## MoF3/t-MoSi2(112) (Si-terminated)
detailed balance with unit sticking on rev-vdW-DF2 results
remark: this method missed its lab check on binding energies
log10 of the desorption rate constant in s⁻¹ (200 °C): -18.4
log10 of the desorption rate constant in s⁻¹ (300 °C): -12.0
log10 of the desorption rate constant in s⁻¹ (400 °C): -7.5

## monoclinic HfO2 [P21/c], H–O complex (H(i)–O(i)), ground-state configuration in each charge state
r2SCAN meta-GGA results
remark: not checked against measurements
lowest principal value of the elastic dipole (positive if it expands the crystal) (charge +1, Fermi level at the valence band top): 1.3 eV
middle principal value of the elastic dipole (positive if it expands the crystal) (charge +1, Fermi level at the valence band top): 4.5 eV
highest principal value of the elastic dipole (positive if it expands the crystal) (charge +1, Fermi level at the valence band top): 9.2 eV

## the aqueous equilibrium [SbF4(H2O)]⁻ + F⁻ ⇌ [SbF5]²⁻ + H2O
DLPNO-CCSD(T)/CBS//B3LYP-D4 plus ωB97M-V/SMD solvation with no outer waters results
remark: the same calculation in ωB97M-V/SMD missed its lab check; the method's mean absolute error on like measurements is 9.5 log units
log10 of the binding constant at 25 °C: 8.4

## lanthanum- and vanadium-doped TiO2 anatase (1 La and 1 V in place of titanium in 8 formula units), lowest-energy ordering found, stress-free Cm structure, ideal anatase setting with a ≤ b, clamped single-domain response at 0 K
DFT-LDA results
remark: the same calculation in r2SCAN+rVV10 missed its lab check; functionals disagree over twofold along one direction; functionals give different space groups; the cell is polar, so this may be a frozen ferroelectric's response
lowest principal static permittivity: 21.4
middle principal static permittivity: 43.3
highest principal static permittivity: 66.4